First-principles data

Task: estimate the MACE-MPA-0 (machine-learned potential) result for ordered Al<sub>0.5</sub>Ga<sub>3.5</sub>CO<sub>4</sub> [P1].
Answer: volume per atom 13.9 Å^3/atom

Q: What does GGA-PBE give for Rh<sub>3</sub>Te<sub>4</sub> [C2/m]?
A: The volume per atom is 23.1 Å^3/atom.

Task: estimate the GGA-PBE result for SnSi3 [P3m1].
Answer: volume per atom 23.9 Å^3/atom

Q: What does GFN1-xTB (tight binding) give for Si<sub>4</sub>Ge<sub>3</sub>C [P-43m]?
A: The volume per atom is 19.5 Å^3/atom.